First-principles data

| compound | symmetry | system | method | result |
|---|---|---|---|---|
| Pb<sub>3</sub>Sn<sub>3</sub>Si<sub>2</sub> | P3m1, #156 | - | MS1 | volume 33.1 Å³ per atom |
| Zn<sub>2</sub>MgTe<sub>3</sub> | C222<sub>1</sub>, #20 | using the CdZn<sub>2</sub>Te<sub>3</sub> cell parameters | DFT-HSE06 | calculated band gap 2.41 eV |